Compound, Space group, Theory, Result
ScZr2C2, Immm, r2SCAN, average Bader charge of Sc 1.61 e; average Bader charge of Zr 1.38 e; average Bader charge of C -2.18 e
ordered TiGa₁.₅Al₀.₅, No. 65, r2SCAN, average Bader charge of Ti 1.07 e; average Bader charge of Ga -0.83 e; average Bader charge of Al 0.34 e
Cu2HgO4, I41/a, r2SCAN, average Bader charge of Cu 1.27 e; average Bader charge of Hg 1.18 e; average Bader charge of O -0.93 e
Pd5BiSb, P4/mmm, r2SCAN, average Bader charge of Pd -0.24 e; average Bader charge of Bi 0.57 e; average Bader charge of Sb 0.63 e
Ba₂AmB₂O₆, No. 12, r2SCAN, average Bader charge of Ba 1.57 e; average Bader charge of Am 1.65 e; average Bader charge of B 2.38 e; average Bader charge of O -1.59 e
antimony(III) oxyfluoride (SbOF), No. 14, r2SCAN+rVV10, average Bader charge of Sb 2.09 e; average Bader charge of O -1.29 e; average Bader charge of F -0.80 e
Ti₃Zr₂Hf₂, No. 12, r2SCAN, average Bader charge of Hf -0.05 e; average Bader charge of Zr -0.40 e; average Bader charge of Ti 0.30 e
GaZnAu₃Ag, No. 11, r2SCAN, average Bader charge of Ag 0.02 e; average Bader charge of Au -0.41 e; average Bader charge of Zn 0.61 e; average Bader charge of Ga 0.61 e
RbCuSbCl6, P1, r2SCAN+U+rVV10, average Bader charge of Rb 0.88 e; average Bader charge of Cu 1.01 e; average Bader charge of Sb 1.69 e; average Bader charge of Cl -0.60 e
dimolybdenum nitride (Mo₂N), No. 166, r2SCAN, average Bader charge of Mo 0.73 e; average Bader charge of N -1.45 e
InAgBa₂O₄, No. 123, r2SCAN, average Bader charge of Ag 0.29 e; average Bader charge of Ba 1.54 e; average Bader charge of In 1.96 e; average Bader charge of O -1.34 e
Sc3IrGa3, C2/m, r2SCAN, average Bader charge of Sc 1.57 e; average Bader charge of Ir -1.93 e; average Bader charge of Ga -0.92 e
TlTeF₅, No. 62, r2SCAN+rVV10, average Bader charge of Tl 0.92 e; average Bader charge of Te 2.78 e; average Bader charge of F -0.74 e
TiScMgS₄, No. 74, r2SCAN, average Bader charge of Mg 1.68 e; average Bader charge of Sc 1.89 e; average Bader charge of Ti 1.75 e; average Bader charge of S -1.33 e
KI, Pm-3m, r2SCAN+rVV10, average Bader charge of K 0.83 e; average Bader charge of I -0.83 e
AlIrRuZr, No. 216, r2SCAN, average Bader charge of Zr 1.72 e; average Bader charge of Ru -1.28 e; average Bader charge of Ir -2.29 e; average Bader charge of Al 1.85 e